Calculated properties

According to GFN1-xTB (tight binding), In2PAs (Pm) has an energy measured from that of the Pm ordering with an unlike-pair fraction of 44% of -5.684 meV/atom. According to PET-OMAD-S (machine-learned potential), AlInN2 (Pm) (Pm order with 56% unlike pairs) (remark: doubtful: the cells may differ in a second way, such as a distortion that only some of them made, so their differences needn't come from the stated change) has an energy measured from that of the Pm ordering with an unlike-pair fraction of 44% of -1.158 meV/atom.